Computed values

Q: What does RPBE//r2SCAN+rVV10 give for H-terminated 4H-SiC(000-1) (one H per top C atom) after adsorption of 1.0 O per nm² (0.98 nm² supercell) (remark: a rebuilt layer, which a real surface needn't reach; on the hexagonally stacked one of this polytype's two terraces; r2SCAN+rVV10 missed its lab check on level shifts)?
A: The ΔE$_{vac}$ vs. the unmodified surface (referenced to the potential deep in the slab) is 0.38 eV.

Q: What does HSE06//r2SCAN+rVV10 give for GaN(10-10) with one OH on each top Ga and one H on each top N, after adsorption of 8.1 HF per nm² (0.99 nm² supercell) (remark: a rebuilt layer, which a real surface needn't reach)?
A: The ΔE$_{vac}$ vs. the unmodified surface (referenced to the potential deep in the slab) is -1.21 eV.